Computed values

According to r2SCAN+rVV10, potassium tetraiodozincate (space group P21) has a mass density of 3.88 g/cm3, a formation energy with respect to competing phases of -13 meV/atom and a cohesive energy Ec of 2.60 eV/atom.